DFT results

Calculations on the (11-20) surface of CaYPd4Al2 (space group P-6m2) (4.3 Å film) with mBEEF (remark: doubtful) yield a density of states N(E) averaged over approximately E_F ± 0.2 eV of 0.557 states/eV per atom. With r2SCAN, we obtain for Cr3Co (space group Cmcm) (remark: doubtful) a density of states N(E) averaged over approximately E_F ± 0.2 eV of 0.593 states/eV per atom, a spin polarization near the Fermi level of 71.99 % and a max. atomic spin moment m_s of 2.057 μB. With PBEsol, we obtain for Rh4Co (space group R-3m) a density of states N(E) averaged over approximately E_F ± 0.2 eV of 1.283 states/eV per atom, a spin polarization near the Fermi level of -9.34 %, a modulus of rigidity (Hill average) of 161.0 GPa, an aggregate Young's modulus Y (VRH) of 404.8 GPa, an elastic stiffness constant C11 of 527.9 GPa and an elastic stiffness constant C12 of 172.0 GPa. With r²SCAN+rVV10, we obtain for the (0 0 1) surface of NiSeS (space group P213) (11.3 Å film) a density of states N(E) averaged over approximately E_F ± 0.2 eV of 0.646 states/eV per atom. With r2SCAN, we obtain for the (1 0 0) surface of BaRh2Zn2 (space group I4/mmm) (11.2 Å film) (remark: doubtful) a density of states N(E) averaged over approximately E_F ± 0.2 eV of 0.594 states/eV per atom. Calculations on the (110) surface of TiMnRhCo (space group F-43m) (8.4 Å film) with WC yield a density of states N(E) averaged over approximately E_F ± 0.2 eV of 0.705 states/eV per atom, a spin polarization near the Fermi level of -5.18 % and a max. atomic spin moment m_s of 3.521 μB. Calculations on the (10-10) surface of Fe7Co2 (space group P-3m1) (10.3 Å film) with HSE06 yield a density of states N(E) averaged over approximately E_F ± 0.2 eV of 0.286 states/eV per atom, a spin polarization near the Fermi level of -18.06 % and a max. atomic spin moment m_s of 3.249 μB. Calculations on the (11-20) surface of SrCa2Zn2Si2 (space group R-3m) (4.2 Å film) with r2SCAN yield a density of states N(E) averaged over approximately E_F ± 0.2 eV of 0.774 states/eV per atom. With PBEsol, we obtain for the (110) surface of RhNiCu4 (space group P4/mmm) (3.6 Å film) (remark: doubtful) a density of states N(E) averaged over approximately E_F ± 0.2 eV of 1.091 states/eV per atom. With HSE06, we obtain for a (001) film of Fe4Al3 (about 10 Å thick ({100} on the underlying cubic axes), with Ga for the outermost Al) a density of states N(E) averaged over approximately E_F ± 0.2 eV of 0.260 states/eV per atom, a spin polarization near the Fermi level of -26.12 % and a max. atomic spin moment m_s of 2.811 μB. With HSE12s, we obtain for the (101) surface of CaFe2Si2 (space group I4/mmm) (10.8 Å film) a density of states N(E) averaged over approximately E_F ± 0.2 eV of 0.328 states/eV per atom, a spin polarization near the Fermi level of 28.04 % and a max. atomic spin moment m_s of 3.291 μB. Calculations on the (1 1 0) surface of Mg3Zn2In (space group P4/mmm) (6.9 Å film) with r2SCAN (remark: doubtful) yield a density of states N(E) averaged over approximately E_F ± 0.2 eV of 0.311 states/eV per atom.